Calculated properties

r²SCAN+rVV10 gives SiH3(NEt2) adsorbed on α-cristobalite SiO2(101) with 4.9 single silanols per nm² (molecular adsorption, coverage 0.61 nm⁻²) a d_min(H···N) for O-H···N hydrogen bonds donated by the surface of 1.67 angstrom, a largest change in Si-N bond length on adsorption of 0.035 angstrom, a largest change in C-N bond length on adsorption of 0.021 angstrom and a largest change in Si-H bond length on adsorption of -0.011 angstrom.